Simulation summary

PET-OMAD-S (machine-learned potential) predicts that orthorhombic magnesium cadmium zinc telluride (Mg<sub>2</sub>CdZnTe<sub>4</sub>) (space group Pmm2, no. 25) (remark: without LO-TO splitting) has a highest optical phonon frequency at Γ of 261 cm^-1.
PBEsol predicts that rhombohedral In<sub>2</sub>Al<sub>5</sub>As<sub>6</sub>Sb (space group R3m, no. 160) ((0001)-plane biaxial strain: -1.5%) (remark: without LO-TO splitting) has a highest optical phonon frequency at Γ of 368 cm^-1.
HSE06 gives cubic intermetallic Mn<sub>2</sub>CoGa (space group F-43m, no. 216) ((001)-plane biaxial strain: +3.6%) (remark: without LO-TO splitting) a highest optical phonon frequency at Γ of 235 cm^-1.
r²SCAN predicts that trigonal cesium strontium thallium chloride (CsSrTlCl<sub>6</sub>) (space group P312, no. 149) (remark: without LO-TO splitting) has a highest optical phonon frequency at Γ of 240 cm^-1.
HISS gives tetragonal intermetallic MgPd<sub>2</sub>Ga (space group P4/mmm, no. 123) (remark: doubtful: it relaxed to a cell whose proportions differ from the given one's by over 8%; without LO-TO splitting) a highest optical phonon frequency at Γ of 279 cm^-1.
PBEsol predicts that monoclinic scandium telluride (Sc<sub>2</sub>Te<sub>3</sub>) (space group C2/c, no. 15) (4 GPa) (remark: without LO-TO splitting) has a highest optical phonon frequency at Γ of 267 cm^-1.
r²SCAN predicts that cubic intermetallic Nb<sub>3</sub>Ir (space group Pm-3n, no. 223) ((001)-plane biaxial strain: -0.5%) (remark: without LO-TO splitting) has a highest optical phonon frequency at Γ of 304 cm^-1.
Stillinger-Weber (force field) predicts that rhombohedral Cd<sub>4</sub>S<sub>2</sub>SeTe (space group R3m, no. 160) (-0.75% uniaxial deformation along [1-100]) (remark: without LO-TO splitting) has a highest optical phonon frequency at Γ of 363 cm^-1.